Q: What does HSE06 give for In2Ga2AlP5 (Imm2) (remark: doubtful: it includes the strain energy of another functional's geometry)?
A: The alloy formation enthalpy from the Imm2 parent compounds Ga$_4$AlP$_5$ and In$_4$AlP$_5$ is 9.947 meV per atom.